Calculated properties

- RbAuCl4 [P21/c]: DFT (PBEsol) ⟨d⟩ from the Rb site to its 9 NNs 3.415 Å
- RbAuTeSe2 [C2/c]: DFT (PBEsol) ⟨d⟩ from the Rb site to its 9 NNs 3.600 Å